DFT results

compound	case	functional	remark	result
gaseous AlMePh⁻	singlet, anion of: methyl(phenyl)aluminium	ωB97X-D3(BJ)	-	Al partial atomic charge (Hirshfeld) -0.15 e; sum of Hirshfeld atomic charges over the CH3 ligand -0.37 e; Hirshfeld charge on the phenyl ligand -0.48 e
gaseous Al(vinyl)Cl	name: chloro(vinyl)aluminium	ωB97X-D3(BJ)	-	Al partial atomic charge (Hirshfeld) 0.40 e; vinyl group Hirshfeld charge -0.17 e; Cl partial atomic charge (Hirshfeld) -0.23 e; Hirshfeld spin density on Al 0.79; Hirshfeld ρ_spin(vinyl) 0.13; Hirshfeld spin density on Cl 0.08
gaseous AlMe2(dmae)⁺	doublet, cation of: (2-dimethylaminoethoxo)dimethylaluminium	ωB97X-D3(BJ)	-	Al partial atomic charge (Hirshfeld) 0.57 e; least positive q_Hirshfeld on one Me ligand -0.07 e; Hirshfeld charge per methyl ligand (most positive value) 0.24 e; Hirshfeld charge on the 2-dimethylaminoethoxo ligand 0.26 e; Hirshfeld spin density on Al 0.11; lowest integrated Hirshfeld spin density on a single CH3 ligand 0.09
gaseous AlMeI⁺	singlet, cation of: iodo(methyl)aluminium	ωB97X-D3(BJ)	-	Al partial atomic charge (Hirshfeld) 0.81 e; sum of Hirshfeld atomic charges over the CH3 ligand 0.05 e; I partial atomic charge (Hirshfeld) 0.14 e
gaseous AlMe2(SMe)⁺	doublet, cation of: (methanethiolato)dimethylaluminium	ωB97X-D3(BJ)	-	Al partial atomic charge (Hirshfeld) 0.67 e; Hirshfeld charge on each CH3 ligand -0.07 e; Hirshfeld charge on the methanethiolato ligand 0.47 e; Hirshfeld spin density on Al 0.04; Hirshfeld spin on each CH₃ ligand 0.01; Hirshfeld spin population on the methanethiolato ligand 0.95
gaseous AlH2(SMe)⁺	doublet, cation of: dihydrido(methanethiolato)aluminium	ωB97X-D3(BJ)	-	Al partial atomic charge (Hirshfeld) 0.69 e; Hirshfeld charge per terminal H on the central Al atom -0.10 e; Hirshfeld charge on the methanethiolato ligand 0.52 e; Hirshfeld spin density on Al 0.05; Hirshfeld spin on each terminal H bound directly to the central Al 0; Hirshfeld spin population on the methanethiolato ligand 0.95
gaseous AlCl2⁻	singlet, anion of: aluminium dichloride	ωB97X-D3(BJ)	-	Al partial atomic charge (Hirshfeld) -0.14 e; Hirshfeld charge per Cl atom -0.43 e
gaseous AlH(NMe2)	name: (dimethylamido)hydridoaluminium	ωB97X-D3(BJ)	-	Al partial atomic charge (Hirshfeld) 0.34 e; Hirshfeld charge of the lone H atom attached to the central Al atom -0.15 e; Hirshfeld charge on the NMe2 ligand -0.19 e; Hirshfeld spin density on Al 0.81; Hirshfeld spin density on the terminal H of the central Al atom 0.10; Hirshfeld spin density on the NMe2 ligand 0.08
gaseous AlI3⁻	doublet, anion of: aluminium triiodide	ωB97X-D3(BJ)	-	Al partial atomic charge (Hirshfeld) 0.03 e; Hirshfeld charge per I atom -0.34 e; Hirshfeld spin density on Al 0.67; Hirshfeld spin population on each I atom 0.11
gaseous AlF3(C2H4)⁻	doublet, rearranged, anion of: (ethylene)trifluoroaluminium	ωB97X-D3(BJ)	-	Al partial atomic charge (Hirshfeld) 0.50 e; Hirshfeld charge per F atom -0.38 e; Hirshfeld spin density on Al 0.07; Hirshfeld spin population on each F atom 0.01
gaseous AlF3(PMe3)	name: trifluoro(trimethylphosphine)aluminium	ωB97X-D3(BJ)	-	Al partial atomic charge (Hirshfeld) 0.51 e; Hirshfeld charge per F atom -0.33 e; Hirshfeld charge on the trimethylphosphine ligand 0.47 e
gaseous AlCl⁺	doublet, cation of: aluminium monochloride	ωB97X-D3(BJ)	-	Al partial atomic charge (Hirshfeld) 0.99 e; Cl partial atomic charge (Hirshfeld) 0.01 e; Hirshfeld spin density on Al 0.85; Hirshfeld spin density on Cl 0.15
gaseous AlMe2(OPh)⁺	doublet, cation of: dimethyl(phenoxo)aluminium	ωB97X-D3(BJ)	-	Al partial atomic charge (Hirshfeld) 0.70 e; Hirshfeld charge on each CH3 ligand -0.10 e; Hirshfeld charge on the phenoxo ligand 0.51 e; Hirshfeld spin density on Al 0.01; Hirshfeld spin on each CH₃ ligand 0.01; Hirshfeld spin population on the phenoxo ligand 0.98
gaseous AlH(NHtBu)⁻	singlet, anion of: (tert-butylamido)hydridoaluminium	ωB97X-D3(BJ)	-	Al partial atomic charge (Hirshfeld) -0.30 e; Hirshfeld charge of the lone H atom attached to the central Al atom -0.25 e; Hirshfeld charge on the tert-butylamido ligand -0.44 e
gaseous AlH(nBu)⁻	singlet, anion of: butylhydridoaluminium	ωB97X-D3(BJ)	-	Al partial atomic charge (Hirshfeld) -0.29 e; Hirshfeld charge of the lone H atom attached to the central Al atom -0.26 e; Hirshfeld charge on the butyl ligand -0.45 e
gaseous AlCl(SH)⁻	singlet, anion of: chloro(sulfanyl)aluminium	ωB97X-D3(BJ)	-	Al partial atomic charge (Hirshfeld) -0.18 e; Cl partial atomic charge (Hirshfeld) -0.42 e; q_Hirshfeld(SH) -0.40 e
gaseous AlMeF2	name: difluoro(methyl)aluminium	ωB97X-D3(BJ)	-	Al partial atomic charge (Hirshfeld) 0.73 e; sum of Hirshfeld atomic charges over the CH3 ligand -0.13 e; Hirshfeld charge per F atom -0.30 e
gaseous AlCl2(OtBu)⁻	doublet, anion of: (tert-butoxo)dichloroaluminium	ωB97X-D3(BJ)	-	Al partial atomic charge (Hirshfeld) 0.16 e; Hirshfeld charge per Cl atom -0.36 e; Hirshfeld charge q(OtBu) -0.43 e; Hirshfeld spin density on Al 0.79; Hirshfeld spin population on each Cl atom 0.08; Hirshfeld spin population of the tert-butoxy group 0.05
gaseous AlMe(nBu)⁻	singlet, anion of: butyl(methyl)aluminium	ωB97X-D3(BJ)	-	Al partial atomic charge (Hirshfeld) -0.17 e; sum of Hirshfeld atomic charges over the CH3 ligand -0.39 e; Hirshfeld charge on the butyl ligand -0.44 e
gaseous Al(SH)	name: (sulfanyl)aluminium	ωB97X-D3(BJ)	-	Al partial atomic charge (Hirshfeld) 0.21 e; q_Hirshfeld(SH) -0.22 e
gaseous Al(vinyl)⁺	doublet, cation of: vinylaluminium	ωB97X-D3(BJ)	-	Al partial atomic charge (Hirshfeld) 0.87 e; vinyl group Hirshfeld charge 0.13 e; Hirshfeld spin density on Al 0.70; Hirshfeld ρ_spin(vinyl) 0.30
gaseous Al(CF3)2⁺	singlet, rearranged, cation of: bis(trifluoromethyl)aluminium	ωB97X-D3(BJ)	-	Al partial atomic charge (Hirshfeld) 0.66 e
gaseous AlH(NMe3)⁻	doublet, in loosely held pieces, anion of: hydrido(trimethylamine)aluminium	ωB97X-D3(BJ)	more diffuse functions might bind the anion more; the ion is at best metastable	Al partial atomic charge (Hirshfeld) -0.64 e; Hirshfeld spin density on Al 0.90
gaseous AlMe2Et	name: ethyldimethylaluminium	ωB97X-D3(BJ)	-	Al partial atomic charge (Hirshfeld) 0.58 e; Hirshfeld charge on each CH3 ligand -0.20 e; Hirshfeld partial charge on the ethyl (Et) ligand -0.19 e